Calculated properties

O diffusion along the coincidence interface of Ru(0001) with TiN(001) (16:11 lattice match, 4.3° rotation, strains of 3.1% and -0.2% in TiN) was studied in RPBE (remark: the same calculation in r2SCAN missed its lab check; an idealized interface), where its Q along [2-1-10] (formation + migration) equals 1.63 eV, its Q along [01-10] (formation + migration) equals 1.63 eV, its activation energy in the easiest direction minus the bulk value equals 0.65 eV and its difference between grain-boundary and bulk activation energies plus segregation energy (lowest-barrier direction) equals -1.57 eV.
Within DD-r2SCAN, an oxygen divacancy (V_O–V_O) in monoclinic HfO2 (on O bonded to 4 Hf at 2.20 Å on average and O bonded to 4 Hf at 2.20 Å on average, magnetization 0 μB per cell at charge -2 and 1 μB per cell at charge -3) (remark: the spin is unsure; a lower electronic state was found; the host also self-traps holes; such values missed their lab check) is found to have an emission FWHM at 0 K for hole capture in charge state -3 of 0.43 eV.
A complex of a P dopant on a Si site and a P dopant on a Si site (P_Si–P_Si) in HfSiO4 [I41/amd] (charge -1, spin 1/2, about C1 symmetry, nucleus: O with 1 P at 1.74 Å and 2 Hf at 2.15 to 2.24 Å, 1.74 Å from the atom with the most spin) was studied in HSE06 hybrid DFT (remark: this charge is never the stable one), where its local p-channel spin population (PAW-sphere projection) equals 0.045 electrons.
A C atom (bonded to 2 H, C and Al; one of 2 alike) of intact adsorbed AlEt3 on bare, unpassivated (10-10) AlN (surface concentration Γ = 1.08 nm⁻²) was studied in r2SCAN on r2SCAN+rVV10 geometries (remark: partly dissociated, with a bond stretched by over 18%; at best metastable, as a reacted form is lower), where its atoms-in-molecules (AIM) charge on C in the ground state equals -0.61 e, its QTAIM charge of C in the presence of the core hole, including the hole's charge equals -1.30 e, its Bader electrons gained by the adsorbate upon core-hole creation (overestimates the charge transfer) equals 0.14 and its spread of the C 1s initial-state shifts across like atoms (highest minus lowest) equals 0.14 eV.